Calculated properties

DD-RSH-CAM run on Sr2GeO4 (strontium orthogermanate) (Fddd, orthorhombic), H interstitial defect (H_i) finished: (+1/-1) charge transition level above the VBM = 5.69 eV, (+1/-1) charge transition level below the CBM = 1.62 eV
r2SCAN with HSE06 band edges run on Mg3(BO3)2 (trimagnesium diborate) (Pnnm, orthorhombic), Be incorporated on the B sublattice (Be_B) finished: ZPL of the conduction-band-to-defect transition (initial charge state 0) = 5.66 eV, relaxation energy E_rel (electron capture, initial charge 0) = 1.51 eV, mean energy of the phonons coupled to electron capture by a center of charge 0 = 80 meV, lower-bound estimate of the Huang–Rhys parameter S for electron trapping in charge state 0 = 18.9, classical electron capture barrier for charge state 0 = 2.84 eV, luminescence band maximum for radiative capture of an electron by the defect with charge 0 = 4.15 eV
DFT-r2SCAN run on Sr2SiO3Cl2 (I4/m), (100) surface, ending in half a plane of Sr4O4Cl2 over Si, from the bulk band edges finished: electron affinity (EA) = 0.1 eV
DFT-HSE06 run on NiS6F2 (C2/m, monoclinic) finished: calculated E_g (monolayer) = 2.75 eV
DFT-r2SCAN run on Li8SiO6 (octalithium silicate) (P6_3cm, hexagonal), (21-30)-oriented surface, terminated by LiO (out of Li2O), with LiO (out of Li2O), Li (out of Li2O), Li3O3, Li (out of Li2O) and Li beneath, from the bulk band edges finished: ionisation energy = 5.2 eV
r2SCAN+rVV10 run on In3AsSe2S(010) slab (Pmn2_1, orthorhombic), In-terminated, with Se beneath, from the bulk band edges finished: electron affinity (EA) = 5.5 eV
r2SCAN+U run on SrCaCo(PO4)2 (P-1), (001) surface, ending in Co over O, from the bulk band edges finished: electron affinity (EA) = 2.0 eV
r2SCAN+rVV10 run on PtSeO3 (C2/m, monoclinic) finished: calculated E_g (monolayer) = 0.46 eV, calculated monolayer band gap with spin-orbit coupling = 0.42 eV
DFT-HSE06 run on PbUO4 (lead uranate) (Pbcm, orthorhombic), H interstitial defect (H_i) finished: (+1/0) charge transition level above the VBM = 1.71 eV, (+1/0) charge transition level below the CBM = 1.43 eV
r2SCAN+rVV10 run on Sn3ZnSb4 (R3m, rhombohedral) finished: E_f = 0.1 eV per atom
DFT-r2SCAN run on TmAl2 (Fd-3m), (100) surface, ending in half a plane of Al over Tm finished: shift of the outer Al atoms toward the vacuum, relative to the slab midplane = -0.09 angstrom
DFT-HSE06 run on Ag3PO4 (I-42m), (112) surface, ending in O over Ag3P, from the bulk band edges finished: electron affinity (EA) = 5.6 eV